DFT results

- Sc4PdGa3 (space group #123): r2SCAN permittivity at 633 nm (ε1) -1.1, permittivity at 633 nm (ε2) 22